Computed values

At the G0W0@r2SCAN, with spin-orbit coupling where it matters, averaged at 300 K, over all directions level, Ga₂GeTe (space group No. 122) (start: r²SCAN, carriers: holes) shows an avg. mh* at the G0W0 level of 0.32 m_0.
At the G0W0@r2SCAN, with spin-orbit coupling where it matters, averaged at 300 K, over all directions level, ZrSe3 (space group P21/m) shows an avg. mh* at the G0W0 level of 0.64 m_0.
At the G0W0@r2SCAN, with spin-orbit coupling where it matters, averaged at 300 K, over all directions level, Sn₃W₄S₁₁ (space group No. 143) (start: r²SCAN, carriers: holes) shows an avg. mh* at the G0W0 level of 0.84 m_0.
According to G0W0@r2SCAN, with spin-orbit coupling where it matters, averaged at 300 K, over all directions, SrPb₄SeS₄ (space group No. 87) (start: r²SCAN, carriers: holes) has an avg. mh* at the G0W0 level of 0.46 m_0.
According to G0W0@r2SCAN, with spin-orbit coupling where it matters, averaged at 300 K, over all directions, CdZnSbAs (space group No. 19) (start: r²SCAN, carriers: holes) has an avg. mh* at the G0W0 level of 0.24 m_0.
According to G0W0@r2SCAN, with spin-orbit coupling where it matters, averaged at 300 K, over all directions, ruthenium tetraphosphide (RuP₄) (space group No. 92) (start: r²SCAN, carriers: holes) has an avg. mh* at the G0W0 level of 0.92 m_0.
According to G0W0@r2SCAN, with spin-orbit coupling where it matters, averaged at 300 K, over all directions, theta-Al2O3 (space group C2/m) has an avg. mh* at the G0W0 level of 2.72 m_0.
According to G0W0@r2SCAN, with spin-orbit coupling where it matters, averaged at 300 K, over all directions, Ca₂SiTeO₇ (space group No. 74) (start: r²SCAN, carriers: holes) has an avg. mh* at the G0W0 level of 1.89 m_0.
According to G0W0@r2SCAN, with spin-orbit coupling where it matters, averaged at 300 K, over all directions, Zn2Sc3SbS8 (space group R-3m) (start: r²SCAN, carriers: holes) has an avg. mh* at the G0W0 level of 0.70 m_0.
According to G0W0@r2SCAN, with spin-orbit coupling where it matters, averaged at 300 K, over all directions, ScInO₃ (space group No. 148) has an avg. mh* at the G0W0 level of 2.35 m_0.
According to G0W0@r2SCAN, with spin-orbit coupling where it matters, averaged at 300 K, over all directions, Mg₂GaSbTe₂ (space group No. 156) (start: r²SCAN, carriers: holes) has an avg. mh* at the G0W0 level of 0.22 m_0.
At the G0W0@r2SCAN, with spin-orbit coupling where it matters, averaged at 300 K, over all directions level, BeGa₂O₄ (space group No. 62) (start: r²SCAN, carriers: holes) shows an avg. mh* at the G0W0 level of 1.63 m_0.